DFT results

Q: What does RPBE//rev-vdW-DF2 give for the reaction Mo((CH3)3CN)2Cl2* → Mo(CH3C(CH2)(CH3)N)((CH3)3CN)Cl2* + H* on Mo(110) precovered with 11.4 O per nm² (1.75 nm² cell) (remark: the layer has a lower arrangement that the search missed; the barrier may be too high, as the path starts above the reactants' lowest state; the layer rearranges into a higher form than its reference, and a lower one may exist)?
A: The saddle-point energy with respect to the gaseous reactant is 4.02 eV and the ΔΔE_TS (covered − clean, each vs. gas phase) is 5.48 eV.

Task: estimate the rev-vdW-DF2 result for the decomposition of surface-bound N2O to surface-bound N2 and O on Ir(111) with 7.8 coadsorbed Cl atoms per nm² (1.03 nm² cell) (remark: this method missed its lab check on clean surfaces' barriers; the layer rearranges into a higher form than its reference, and a lower one may exist; the search may have missed a lower arrangement of the layer; it binds differently on the clean surface).
Answer: ΔΔE_TS (covered − clean, each vs. gas phase) 0.78 eV

Task: estimate the LDA result for polar orthorhombic (Pca21) HfO2 with Al on 3.12% of the cation sites and P on 3.12% of the cation sites (stress-free, one quasi-random Hf30AlPO64 cell, single domain, axis 1 the long one and 3 along the polarization as counted from fluorite) (remark: not checked against measurements; a more distorted form of the stress-free polar phase is lower).
Answer: d33 -2.0 pm/V, d31 -3.1 pm/V, d32 -2.1 pm/V, d15 -2.5 pm/V, d24 9.9 pm/V and d33,f of a substrate-clamped film along the c axis -3.76 pm/V

Q: What does RPBE//r²SCAN+rVV10 give for the reaction Pt(MeCp)Me3 → Pt(MeCp)Me2* + Me* (dissociative adsorption) on bare Rh(111) (0.99 nm² cell) (remark: not checked against measurements; its electronic state is in doubt; r2SCAN+rVV10's magnetism here may be an artefact)?
A: The adsorption energy before reaction (negative if bound) is 0.60 eV and the reaction energy relative to the separated reactants is 1.12 eV.

Q: What does r²SCAN+rVV10//rev-vdW-DF2 give for solid Lu(C9H15O2)3(bipy) (C9H15O2 has SMILES CC(C)C(=O)C=C([O-])C(C)C) (molecular crystal, space group P-1, 4 formula units per primitive cell, hypothetical packing copied from the Er analogue) (remark: the same calculation in rev-vdW-DF2 missed its lab check on differences between like compounds)?
A: The energy of sublimation in the static-lattice approximation is 197.6 kJ mol⁻¹ and the estimated sublimation enthalpy ΔH_sub at 298 K (static ΔE_sub − 2RT) is 192.6 kJ mol⁻¹.

Task: estimate the r²SCAN-D4/SMD//B3LYP-D4 result for reaction of In(OH)2(H2O)-OZn(OH)(H2O)2 with HCl in water breaking the In-O bond (cluster model of an In, Ga, Zn or Sn oxide such as IGZO or ITO) (3 further explicit waters, etchant at 1 mol/L, its parts already together, a path on which the metal first binds the new group) (remark: this method missed its lab check; the change with temperature is unreliable; the metal has fewer neighbors than in many solids, so may react far more easily than its film; the metal may hold too few waters; ωB97M-V's barriers on metals are below measured ones; forms with a further bridge, which can be much lower, were left out).
Answer: log10 of the per-bond transition state theory rate in s⁻¹ at 80 °C with 1 M preformed etchant complex 8.4

Q: What does RPBE give for diffusion of the pair of substitutional S and a vacancy on Al sites along the Σ5 (310)[001] symmetric tilt grain boundary in CsCl-type IrAl (remark: not checked against measurements)?
A: The migration barrier Em, [001] direction is 1.64 eV.

Task: estimate the HSE06 result for a substitutional B at the C dangling-bond site (three Si neighbours) near the interface between Al2O3 and 4H-SiC(0001) (1.1 Å into the 4H-SiC from interface 2, the C face, (000-1), of 4H-SiC against Al2O3) (remark: one site in one model; this method missed its lab check).
Answer: E(+1/0) − EV in terms of the 4H-SiC valence band edge 0.20 eV, E(0/-1) − EV in terms of the 4H-SiC valence band edge 1.87 eV and E(-1/-2) − EV in terms of the 4H-SiC valence band edge 2.59 eV

Q: What does HSE06 ΔSCF on r²SCAN geometries give for the calcium-fluorine pair (Ca_Zr–F_i) in monoclinic zirconia (charge -3, atom: F with 2 Zr at 2.23 to 2.24 Å, 7 O at 2.38 to 2.75 Å and 1 Ca at 2.47 Å, part of the defect) (remark: such values missed their lab check, which had only other elements)?
A: The F 1s core-level binding energy shift relative to substitutional F on the O site in charge state +1 is -2.41 eV.

Q: What does harmonic transition-state theory on rev-vdW-DF2 give for the reaction Ru(cymene)(tmm)* + O* → Ru(cyclo[C(CH(CH3)2)CHCHC(CH2)CHCH])(tmm)* + OH* on Ru(0001) precovered with 7.5 O per nm² (1.59 nm² cell, cymene: p-cymene, tmm: trimethylenemethane) (remark: this method missed its lab check on clean surfaces' barriers; may be too fast, as any rise to the separated fragments isn't counted)?
A: The log10 of the forward reaction rate per site in s⁻¹ at unit coverages and 200 °C is -3.1, the log10 of the forward reaction rate per site in s⁻¹ at unit coverages and 300 °C is -0.5 and the log10 of the forward reaction rate per site in s⁻¹ at unit coverages and 400 °C is 1.3.

Q: What does PBEsol give for the substitutionally Bi-doped Σ9 (221)[1-10] symmetric tilt boundary in fcc Al (one Bi atom per 0.48 nm² of boundary, pulled along its normal at 0 K with the lateral lattice held, 80-site bicrystal 5.6 Å across at its narrowest with boundaries 14 Å apart, strain counted from the clean bicrystal's length, tension positive) (remark: a rearranged structure's, as it has already given way in part)?
A: The normal stress at 6% strain is 3.0 GPa, the normal stress at 9% strain is 5.2 GPa, the normal stress at 12% strain is 6.6 GPa, the normal stress at 15% strain is 7.5 GPa, the normal stress at 16.5% strain is 8.1 GPa and the normal stress at 17.25% strain is 8.3 GPa.

Q: What does PBE0-D3(BJ)//ωB97X-D3(BJ) give for the reactant complex of the gas-phase protolysis TaH3Cp2 + HCOOH → TaH3(HCOO)Cp + CpH (singlet) (remark: not checked against measurements)?
A: The H(298 K) − ΣH(free reactants, 298 K) is -41.0 kJ mol⁻¹.

Task: estimate the r2SCAN result for F-43m BAs with [C_As] = 1.1×10²¹ cm⁻³ (3.12% of As sites) (periodic array of neutral dopants, at the undoped r2SCAN lattice, site symmetry -43m) (remark: not checked against measurements).
Answer: average bond length around C 1.729 Å, shift of C away from its nominal lattice site 0.00 Å and mean radius R1 of the replaced atom's first coordination shell in the dopant-free host 2.072 Å

Task: estimate the r²SCAN+rVV10 result for the reaction O-Cu(hfac)* + HCOOH → O-Cu(O2CH)* + Hhfac (co-reactant's ligand exchange; following O-H* + Cu(hfac)2 → O-Cu(hfac)* + Hhfac; the grafted Cu is bonded to one O of the surface) on α-cristobalite SiO2(101) surface with a single-silanol density of 4.9 nm⁻² (1.63 nm² cell) (remark: not checked against measurements).
Answer: adsorption energy before reaction (negative if bound) -1.29 eV, E(separated products) − E(separated reactants) 0.90 eV, reaction energy at the most stable site found, from separated reactants to separated products 0.46 eV, energy of the adsorbed products relative to the separated reactants, before desorption -0.24 eV and energy needed to release the adsorbed product into the gas phase 1.14 eV

Q: What does r2SCAN give for an In atom (bonded to 6 O; 3.63 Å from the defect) at interstitial H (charge -1; as H on metal; nearest metals In at 1.8 Å, Zn at 2.1 Å, Ga at 2.7 Å, Zn at 3.1 Å and Ga at 3.5 Å) in amorphous In-Ga-Zn-O (In:Ga:Zn = 3:2:1) (remark: such values missed their lab check, which had only other elements; a learned potential made the glass; usually not the lowest form at this charge; the sign means little, as η is near 1)?
A: The quadrupole coupling constant C_Q of ¹¹⁵In is 150 MHz and the electric-field-gradient (EFG) asymmetry η is 0.96.

Q: What does HSE06-D3(BJ)//r²SCAN+rVV10 with a ωB97M-V cluster correction give for the etch step H2O2(g) → H2O (near the surface, with no covalent bond to it) + O (on the site's neighbour Si and a further Si), with the surface's Si-Si parted (the first reaction of H2O2 near the Si-Si back bond of (*Si)2(*SiH)SiH; biaxially strained by +2%) on (2×1) Si(100) with one hydrogen atom chemisorbed on each atom of the surface dimers (1.23 nm² cell) (remark: not checked against measurements)?
A: The reactant adsorption energy (negative if bound) is -0.27 eV and the reaction energy from separated reactants to product is -5.24 eV.